* SrLaPt8B2 (P6/mmm): DFT (r2SCAN) volume-normalised absorption cross-section of a small spherical particle in water over 400–700 nm 14 μm²/μm³, volume-normalised absorption cross-section of a small spherical particle in water over 700–1350 nm 3.9 μm²/μm³